Computed values

Task: estimate the r2SCAN+rVV10 result for TaCo2As3 (space group P-6m2).
Answer: formation energy -0.03 eV per atom

Task: estimate the r2SCAN+rVV10 result for CuAgBi (space group P6_3/mmc).
Answer: formation energy 0.27 eV per atom

Task: estimate the r2SCAN+rVV10 result for Ag2TaNbTe5 (space group P-1).
Answer: formation energy -0.31 eV per atom

Task: estimate the r2SCAN+rVV10 result for Ni3TiTe5 (space group P2_1/m).
Answer: formation energy -0.38 eV per atom

Q: What does r2SCAN give for HfVZn2 (space group Fm-3m)?
A: The formation energy is -0.09 eV per atom.

Q: What does r2SCAN+rVV10 give for Bi2CuInO6 (space group P-1)?
A: The formation energy is -1.27 eV per atom.

Task: estimate the r2SCAN+rVV10 result for Zr3Se5 (space group P-1).
Answer: formation energy -1.60 eV per atom

Task: estimate the r2SCAN result for Sc2ZrO5 (space group P21/c).
Answer: formation energy -3.78 eV per atom

Q: What does r2SCAN+rVV10 give for Sc2Ge2Te5 (space group P2_1/m)?
A: The formation energy is -0.81 eV per atom.

Task: estimate the r2SCAN result for LuVRu4Sn2 (space group P4/mmm).
Answer: formation energy -0.43 eV per atom

Q: What does r2SCAN+rVV10 give for KV2Te2 (space group I4/mmm)?
A: The formation energy is -0.61 eV per atom.

Q: What does r2SCAN give for LiNbO3-type MgTiO3 (space group R3c)?
A: The formation energy is -3.22 eV per atom.
Measurements on MgTiO3 (trigonal, R-3) find a formation enthalpy of -1572.6 kJ/mol (298 K).

Q: What does r2SCAN give for Lu3Fe2AlSi2 (space group Cmcm)?
A: The formation energy is -0.49 eV per atom.

Task: estimate the r2SCAN+U result for Y2O3 (space group R-3) (without spin polarization).
Answer: formation energy -3.93 eV per atom
In experiments on Y2O3 (C), the formation enthalpy is -1905.3 kJ/mol (298 K).

Q: What does PBEsol give for Ti2Mn4SnGe (space group P4/mmm)?
A: The formation energy is -0.24 eV per atom.

Q: What does r2SCAN give for CaMo4Au2 (space group Amm2)?
A: The formation energy is -0.02 eV per atom.